Computed values

Crystal; Symmetry; Functional; Remark; Result
orthorhombic ZrGeTeSe₃; Cmc2₁, no. 36; HSE06 + spin-orbit coupling; -; "undoped Seebeck coefficient with scattering by density of states (600 K) 378 μV/K; undoped Seebeck coefficient with scattering by density of states (900 K) 289 μV/K"
tetragonal BaCaTe₄; P4/nbm, no. 125; r2SCAN + spin-orbit coupling; The undoped crystal's own electrons and holes change the coefficient by 10 μV/K or more up to 10¹⁹ per cm³ at 600 K and up to 10¹⁹ at 900 K, and the second set's often at heavier doping and lower temperature too. Those values, of which some even have their sign reversed, hang on the gap, and on giving electrons and holes the same relaxation time. r2SCAN usually makes a gap too narrow. HSE06 gives these bands a gap of 0.80 eV; "undoped Seebeck coefficient with scattering by density of states (300 K) 698 μV/K; undoped Seebeck coefficient with scattering by density of states (600 K) 377 μV/K; undoped Seebeck coefficient with scattering by density of states (900 K) 263 μV/K"
rock-salt cadmium oxide; -; HSE06 + spin-orbit coupling; -; "undoped Seebeck coefficient with scattering by density of states (600 K) -661 μV/K; undoped Seebeck coefficient with scattering by density of states (900 K) -414 μV/K"
tetragonal LaBiO₂Te; I4mm, no. 107; r2SCAN + spin-orbit coupling; The undoped crystal's own electrons and holes change the coefficient by 10 μV/K or more up to 10¹⁸ per cm³ at 600 K and up to 10¹⁹ at 900 K, and the second set's often at heavier doping and lower temperature too. Those values hang on the gap, and on giving electrons and holes the same relaxation time. r2SCAN usually makes a gap too narrow. HSE06 gives these bands a gap of 1.01 eV; "undoped Seebeck coefficient with scattering by density of states (600 K) -609 μV/K; undoped Seebeck coefficient with scattering by density of states (900 K) -388 μV/K"
orthorhombic TaNiTe₅; Cmcm, no. 63; r2SCAN + spin-orbit coupling; The undoped crystal's own electrons and holes change the coefficient by 10 μV/K or more up to 10²¹ per cm³ at 300 K, up to 10²¹ at 600 K and up to 10²¹ at 900 K, and the second set's often at heavier doping and lower temperature too. Those values, of which some even have their sign reversed, hang on the overlap, and on giving electrons and holes the same relaxation time. r2SCAN can close a real gap. HSE06 gives these bands no gap; "undoped Seebeck coefficient with scattering by density of states (300 K) -1 μV/K; undoped Seebeck coefficient with scattering by density of states (600 K) -3 μV/K; undoped Seebeck coefficient with scattering by density of states (900 K) -8 μV/K"
orthorhombic BaCaZnP₂; Cmc2₁, no. 36; HSE06 + spin-orbit coupling; -; "undoped Seebeck coefficient with scattering by density of states (600 K) -734 μV/K; undoped Seebeck coefficient with scattering by density of states (900 K) -530 μV/K"
monoclinic SnTe₂S₆; C2/m, no. 12; HSE06 + spin-orbit coupling; -; "undoped Seebeck coefficient with scattering by density of states (600 K) -910 μV/K; undoped Seebeck coefficient with scattering by density of states (900 K) -592 μV/K"
FeRuP4; P2/m; r2SCAN + spin-orbit coupling; The undoped crystal's own electrons and holes change the coefficient by 10 μV/K or more up to 10¹⁹ per cm³ at 600 K and up to 10²⁰ at 900 K, and the second set's often at heavier doping and lower temperature too. Those values hang on the gap, and on giving electrons and holes the same relaxation time. r2SCAN usually makes a gap too narrow. HSE06 gives these bands a gap of 1.11 eV; "undoped Seebeck coefficient with scattering by density of states (300 K) 392 μV/K; undoped Seebeck coefficient with scattering by density of states (600 K) 102 μV/K; undoped Seebeck coefficient with scattering by density of states (900 K) 33 μV/K"
orthorhombic Rb₂Se₃; Cmc2₁, no. 36; HSE06 + spin-orbit coupling; -; undoped Seebeck coefficient with scattering by density of states (900 K) -892 μV/K
orthorhombic BaPb; Cmcm, no. 63; HSE06 + spin-orbit coupling; -; "undoped Seebeck coefficient with scattering by density of states (300 K) 2 μV/K; undoped Seebeck coefficient with scattering by density of states (600 K) 12 μV/K; undoped Seebeck coefficient with scattering by density of states (900 K) 23 μV/K"
C54 RuAl₂; -; HSE06 + spin-orbit coupling; -; "undoped Seebeck coefficient with scattering by density of states (300 K) 977 μV/K; undoped Seebeck coefficient with scattering by density of states (600 K) 492 μV/K; undoped Seebeck coefficient with scattering by density of states (900 K) 327 μV/K"
half-Heusler TbNiSb; -; r2SCAN + spin-orbit coupling; The undoped crystal's own electrons and holes change the coefficient by 10 μV/K or more up to 10¹⁹ per cm³ at 600 K and up to 10²⁰ at 900 K, and the second set's often at heavier doping and lower temperature too. Those values hang on the gap, and on giving electrons and holes the same relaxation time. In the DFT code and without spin-orbit coupling, HSE06 gives these bands a gap of 0.47 eV; "undoped Seebeck coefficient with scattering by density of states (300 K) 591 μV/K; undoped Seebeck coefficient with scattering by density of states (600 K) 284 μV/K; undoped Seebeck coefficient with scattering by density of states (900 K) 172 μV/K"